DFT results

r²SCAN+rVV10 with HSE06 band edges run on orthorhombic Sr3As4(110) with a tetragonal Pb2ZrTiO6(110) [perovskite (100)] overlayer finished: valence band offset ΔEv (positive if lower in the substrate) = -2.25 eV
r²SCAN+rVV10 with HSE06 band edges run on Fm-3m SnF3(100) on Fm-3m Xe(100) finished: valence band offset ΔEv (positive if lower in the substrate) = 0.206 eV, conduction band offset ΔEc (positive if lower in the substrate) = -2.79 eV
r²SCAN+rVV10 with HSE06 band edges run on tetragonal AgGaS2(110) with a rock-salt LuN(100) overlayer finished: valence band offset ΔEv (positive if lower in the substrate) = 1.68 eV, conduction band offset ΔEc (positive if lower in the substrate) = 0.473 eV
r²SCAN+rVV10 with HSE06 band edges run on R-3m RbLuS2(10-14) on P3221 SiO2(10-10) finished: valence band offset ΔEv (positive if lower in the substrate) = 2.81 eV, conduction band offset ΔEc (positive if lower in the substrate) = -1.82 eV